First-principles data

With PBE0-D3(BJ), we obtain for the gas-phase reaction Al(CH3)2Br → Al(CH3)Br + CH3 (remark: not checked against measurements) a reaction enthalpy at 298 K of 330.2 kJ/mol and a ΔS$_{rxn}$ (298 K, 1 bar) of 149 J/(mol K). Calculations on an O atom (bonded to 3 In and 1 Zn at 1.97 to 2.28 Å) in amorphous In-Ga-Zn oxide (In:Ga:Zn = 3:1:2) (defect-free, quenched sample 2) with LAK on r²SCAN geometries (remark: such values missed their lab check; a learned potential made the glass; the sign means little, as η is near 1) yield a ¹⁷O C_Q of -1.23 MHz. With ωB97X-D3(BJ), we obtain for the transition state of the gas-phase reaction Hf(CH3CH(CH3)O)4 + SiH3OH → Hf(CH3CH(CH3)O)3(OSiH3) + CH3CH(CH3)OH (singlet path; second reactant: a molecular model of a lone silanol, in its smallest model; surface modeled: silica) a length of the breaking Hf–O bond of 2.15 Å, a Mayer bond order of the breaking Hf–O bond of 0.58, a length of the breaking H–O bond of 1.18 Å, a Mayer bond order of the breaking H–O bond of 0.49, a d(Hf–O) of the forming bond of 2.25 Å and a MBO of the forming Hf–O bond of 0.45. With optB88-vdW//rev-vdW-DF2, we obtain for CH$_{3}$CHCH$_{2}$* -> CH$_{3}$CCH$_{2}$* + H* on γ-TiAl(110) with Al termination (remark: the same calculation in rev-vdW-DF2 missed its lab check) an activation barrier relative to the adsorbed reactant of 0.60 eV and a transition-state energy referenced to the vapor-phase reactant of 0.15 eV. Calculations on Sr4In2N (space group I41/amd) with r2SCAN yield a length of lattice vector a of 5.241 Å and a unit-cell edge length c of 30.641 Å. In experiments on Sr4In2N (I41/amd), a = 5.24, c = 30.67 Å (tetragonal). With r²SCAN on r²SCAN+rVV10 geometries, we obtain for a Si atom (in H5Si2; bonded to 2 H and Si, and to O of the surface) of reacted Si2H6 (split into H5Si2 (on O) and H (on Al)) on bare (0001) surface of α-Al$_{2}$O$_{3}$ (coverage 0.73 per nm²) (remark: other products may be lower) a ground-state partial charge on Si from Bader analysis of 2.17 e, a final-state Bader charge of Si, including the core-hole charge of 1.29 e and a number of electrons gained by the adsorbate on core-hole formation from Bader analysis, which overestimates the charge transfer of 0.44. Calculations on an O atom (bonded to 2 In and 1 Zn; to 3 In and 1 Zn without the defect; 3.07 Å from the defect) at an O vacancy (charge +2; the missing O was bonded to 1 In, 1 Ga and 1 Zn; nearest metals Zn at 2.2 Å, Ga at 3.0 Å, Zn at 3.4 Å, In at 3.4 Å and Zn at 3.4 Å) in a-InGaZnO$_{4}$ (low density, 5.24 g/cc) with HSE06 on r²SCAN geometries (remark: such values missed their lab check; a learned potential made the glass; the structure isn't a minimum in HSE06; includes a lasting rearrangement of the glass) yield a ¹⁷O C_Q of 5.37 MHz. Calculations on the gas-phase electron–HOF collision process yielding the OF⁺ fragment ion, a neutral H atom and 2 free electrons with ωB97M-V//ωB97X-D3(BJ) (remark: not checked against measurements) yield a thermodynamic threshold (T = 0 K) of 16.82 eV.